Crystal, System, Theory, Remark, Result
4H-SiC(000-1):H, "neutral N atom on C's site, periodic surface cell, 0.98 nm²", r2SCAN+rVV10, its electronic state is in doubt, mean N–host bond length with N in the top atomic layer 1.89 Å
Si(110)-H surface, "neutral N atom on Si's site, periodic surface cell, 1.25 nm²", r2SCAN+rVV10, -, "mean N-host bond distance (N in the 6th atomic layer) 1.85 Å; mean length of the N atom's bonds to the host (in the top atomic layer, without that site's H) 1.81 Å"